First-principles data

Calculations on orthorhombic copper germanium selenide in Imm2, no. 44 with PET-OMat-S (machine-learned potential) yield a min. optical phonon freq. at Γ (imag. as negative) of 52.33 1/cm.
Calculations on Br₂Cl₄Cs₂Ge in I4/mmm, no. 139 with DFT (LDA) yield a min. optical phonon freq. at Γ (imag. as negative) of 53.20 1/cm.
With HSE06+D3(BJ), we obtain for Ga₆SSe₅ in P3m1, no. 156 (+1.6% [1-100] uniaxial strain) a min. optical phonon freq. at Γ (imag. as negative) of 18.83 1/cm.
With DFT (PBEsol), we obtain for L21 Co₂FeGa a min. optical phonon freq. at Γ (imag. as negative) of 220.0 1/cm.